{"compound": "L10 PtMn", "system": "+2.25% uniaxial strain along [100]", "method": "PBEsol", "magnetic moment [μ_B/atom]": 0.0}
{"compound": "Rb2CoF6", "space_group": "#225", "system": "-2.4% uniaxial strain along [001]", "method": "AM05", "magnetic moment [μ_B/atom]": 0.1}
{"compound": "CoPd5", "space_group": "#187", "system": "-0.8% biaxial strain in the (0001) plane", "method": "PBEsol", "magnetic moment [μ_B/atom]": 0.6}
{"compound": "MnTe2", "space_group": "#186", "method": "HSE06", "magnetic moment [μ_B/atom]": 1.1}
{"compound": "Ca2FeTaO6", "space_group": "#123", "method": "TPSS", "magnetic moment [μ_B/atom]": 0.4}
{"compound": "UPt", "space_group": "Cmcm", "system": "+2.4% biaxial strain in the (001) plane", "method": "PBEsol", "remark": "doubtful: a label or description may not fit the structure that was computed", "magnetic moment [μ_B/atom]": 0.5, "lab value": "unstrained UPt (CrB type, Cmcm): saturation moment per atom = 0.113 μB"}
{"compound": "IrCoPbO6", "space_group": "#162", "method": "mBEEF", "magnetic moment [μ_B/atom]": 0.0}
{"compound": "FeMg6Ge2", "space_group": "#189", "method": "LDA", "magnetic moment [μ_B/atom]": 0.2}